First-principles data

At the SevenNet-0+D3(BJ) (machine-learned potential) level, Al5PAs4 [R3m] shows a GH of 34.39 GPa, an E_Hill of 90.12 GPa, a Poisson's ratio νH in the Hill approximation of 0.310, a Vickers hardness (empirical model) of 5.192 GPa, an isotropic aggregate VP of 5.996 km s⁻¹ and a vt (polycrystal) of 3.144 km s⁻¹.
At the DFT-PBEsol level, Ga2AlP2As [I-4m2] (on the lattice of In2AlP2As) shows a GH of 39.75 GPa, an E_Hill of 88.21 GPa, an elastic stiffness constant C11 of 95.49 GPa, an elastic stiffness constant C12 of 1.25 GPa and an elastic stiffness constant C13 of 16.62 GPa.